[HSE06] magnesia, B–Sc complex (B_Mg–Sc_Mg), charge +1, spin 1/2, about Cs symmetry, nucleus: Mg with 6 O at 2.04 to 2.12 Å and 1 B at 2.53 Å, 2.53 Å from the atom with the most spin: CQ(²⁵Mg) = -1.53 MHz, asymmetry of the EFG tensor = 0.38, Voronoi spin population of the atom = 0.006 electrons, Ns↑ − Ns↓ in the atom's PAW sphere = 0.002 electrons